{"compound": "FeIr2Mo", "space_group": "P4/mmm", "system": "under uniaxial strain of +2.4% in the [001] direction", "method": "r2SCAN", "density of states within about 0.2 eV of the Fermi level [states/eV per atom]": 0.636, "mean Fermi velocity [10⁵ m/s]": 4.339, "energy relative to the unstrained cell [meV/atom]": 10.30, "uniaxial stress, positive in tension [GPa]": 10.08}